Calculated properties

transition-state theory on PBEsol with r2SCAN+rVV10's prefactor predicts that an isolated Ni adatom on Cl-terminated Si(100)-(2×1) (one Cl per dimer atom) (remark: the same calculation in r2SCAN+rVV10 missed its lab check on barriers; it lies within the top layers, so is no ordinary adatom) has a Γ_hop per path in the easiest direction at 25 °C of 3.7e-09 s⁻¹, a Γ_hop per path in the easiest direction at 100 °C of 7.5e-05 s⁻¹, a Γ_hop per path in the easiest direction at 250 °C of 6.1 s⁻¹ and a Γ_hop per path in the easiest direction at 400 °C of 3200 s⁻¹.
r2SCAN+rVV10 predicts that P42/nmc-phase Hf0.5Zr0.5O2 with 3.12% La and 3.12% Al cation substitution, compensated by vacancies on 1.56% of the O sites (zero stress, one Hf15Zr15LaAlO63 special quasirandom structure (SQS)) (remark: this method missed its lab check; the tetragonal cell is distorted, and is tetragonal only on average) has a total energy relative to the ferroelectric orthorhombic phase (Pca21) of 4.3 meV per formula unit.
PBE0-D3(BJ) gives the gas-phase reaction B(NEt2)3 → BH(NEt2)2 + EtN=CHMe (remark: not checked against measurements) a ΔH_298K for the reaction of 140.2 kJ mol⁻¹ and a reaction entropy change at 298 K, 1 bar of 214 J/(mol K).
PBEsol ΔSCF on r2SCAN+rVV10 geometries gives an N atom (bonded to H, and to 3 Ir of the surface) of intact adsorbed NH on pristine Ir(111) (adsorbed at an areal density of 0.98/nm²) an E_B(N 1s) (E_F = 0, calibrated to one experimental line) of 398.30 eV.
B2GP-PLYP-D3(BJ)//ωB97X-D3(BJ) predicts that the gas-phase ion-pair formation e⁻ + MoH6 → MoH5⁺ (rearranged) + H⁻ + e⁻ (remark: not checked against measurements) has a reaction threshold energy from thermochemistry at 0 K of 9.46 eV.
PBEsol predicts that the Σ = 57 (558)/[1-10] symmetrical tilt boundary in BCC molybdenum (remark: the same calculation in r2SCAN missed its lab check) has a specific grain boundary energy of 1.701 J/m².
r2SCAN-D4//ωB97X-D3(BJ) predicts that the gas-phase dissociative electron attachment e⁻ + Ge(O)Me2 → GeMe2⁻ + O (remark: not checked against measurements) has a reaction threshold energy from thermochemistry at 0 K of 4.24 eV.
HSE06 gives the Ga vacancy in cubic AsGa (lowest-energy structure taken separately for each charge) a (3-/2-) charge transition level above the VBM of 0.71 eV, a ∂(ε(-2/-3) − E_VBM)/∂P of -3 meV/GPa and a pressure derivative of the (-2/-3) level depth below the conduction-band minimum of 120 meV/GPa.
B2GP-PLYP-D3(BJ)//ωB97X-D3(BJ) gives CHCl⁻ formation by electron attachment to gas-phase CHFCl with loss of a neutral fluorine atom (remark: not checked against measurements) a reaction threshold energy from thermochemistry at 0 K of 3.62 eV.
PBEsol gives polar orthorhombic (Pca21) HfO2 with Al on 6.25% of the cation sites and compensating vacancies on 1.56% of the O sites (clamped to the polar phase's (111) plane at -1% biaxial strain, in its own lowest orientation, one quasi-random Hf30Al2O63 cell) (remark: not checked against measurements) an energy relative to the polar o-phase (Pca2_1) film of 0.0 meV per formula unit.
PBEsol predicts that the band of the O-H stretch of OH bonded to Si (one mode per cell) at the reacting site before the step O-H* + SiMe3(NMe2) → O-SiMe3* + HNMe2 on dried amorphous SiO2 with strained, exposed Si sites and 1.4 free OH/nm² (slab model with a cell area of 1.5 nm²) (remark: one small patch, and a learned potential made the glass) has an average interatomic distance in the bonds that stretch of 0.970 angstrom.
LDA predicts that the tetragonal P42/nmc phase of HfO2 with Al on 6.25% of the cation sublattice, 1.56% of O sites vacant for charge compensation and a further 3.12% vacant without compensation (zero stress, one Hf30Al2O61 special quasirandom structure (SQS)) (remark: not checked against measurements; the tetragonal cell is distorted, and is tetragonal only on average) has a shortest edge length of the pseudo-cubic unit cell of 4.994 angstrom, an intermediate edge length of the pseudocubic cell of 4.998 angstrom and a maximum pseudocubic lattice parameter of 5.084 angstrom.